DFT results

monoclinic hafnium oxide in P2_1/c, monoclinic, complex of an O monovacancy and an O monovacancy, defect charge -1, S = 1/2, O positions (4 × Hf, d_avg = 2.20 Å) and (4 × Hf, d_avg = 2.20 Å), approx. point symmetry -1 (Ci) by HSE06 => net unpaired spin on all hafnium atoms combined 0.75 electrons, net unpaired spin on all oxygen atoms combined 0.25 electrons